- F-Si(100) surface (2×1, 1 F on each dimer atom), etch step (*Si)SiF3 + HCl(g) → *SiH + SiClF3(g) (HCl breaking the last Si-Si back bond; once the site has reacted with 2 F2), A$_{cell}$ = 1.18 nm²: r2SCAN+rVV10 ΔZPE‡ (relative to the adsorbed state) -0.04 eV, ZPE correction to the transition-state energy relative to the separated reactants -0.01 eV, ΔE$_{ZPE}$ of adsorption into the pre-reaction state 0.03 eV